First-principles data

dimerized Si(100) (2×1) with a single Br chemisorbed on every dimer atom, one impact of a neutral 50 eV Ar atom, at the instant of maximum force on the projectile, normal incidence onto a 0 K slab, aimed 0.1 Å from the highest Si, flight line 0.77 Å from Br (2.1 Å above the top) and 0.10 Å from Si (at the top) by DFT (r2SCAN) (remark: not checked against measurements; one trajectory, not a mean) -> potential energy U, with U = 0 for the slab at rest and the projectile infinitely far away 25.80 eV
vitreous TiSi2O6, reaction Ti-O + NH3 → Ti-NH2 + H-O of one molecule with one Ti-O bond, for one representative 1.79 Å Ti–O bond, attacked Ti coordinated by 5 O, leaving O by 2 Ti, Ti–O–Ti angle 120° by r2SCAN+rVV10 (remark: a learned potential made the glass; other bonds change too) -> zero-point contribution to the precursor-state energy (referenced to the gas-phase molecule and pristine glass) 0.15 eV
amorphous In-Ga-Zn oxide (In:Ga:Zn = 1:2:1), O atom (neighbours Zn at 1.92 Å (which has 4 O), Ga at 1.99 Å (5 O), Ga at 2.09 Å (6 O), In at 2.18 Å (6 O)), defect-free, quenched sample 8, 1 eV broadening, energy scale calibrated to ZnO's measured peak by LAK with a full core hole on r2SCAN geometries (remark: not checked against measurements; a learned potential made the glass) -> O K-edge absorption cross section at the 1st of 2 peaks 1.08 Mb, oxygen K-edge photoabsorption cross section at peak 2 of 2 0.76 Mb
gas-phase ligand exchange Hf(N(CH3)2)3Cp + BH3 → HfH(N(CH3)2)2Cp + BH2N(CH3)2 by transition-state theory with Eckart tunneling on r2SCAN-D4//ωB97X-D3(BJ) (remark: not checked against measurements; in ωB97M-V at 300 °C it's limited by collisions, so only an upper bound; overstated, as the saddle lies below the reactants) -> base-10 logarithm of the limiting high-pressure rate constant k_∞ in cm³ molecule⁻¹ s⁻¹ at 100 °C -9.2, base-10 logarithm of the limiting high-pressure rate constant k_∞ in cm³ molecule⁻¹ s⁻¹ at 200 °C -9.2, base-10 logarithm of the limiting high-pressure rate constant k_∞ in cm³ molecule⁻¹ s⁻¹ at 300 °C -9.1, base-10 logarithm of the limiting high-pressure rate constant k_∞ in cm³ molecule⁻¹ s⁻¹ at 400 °C -9.1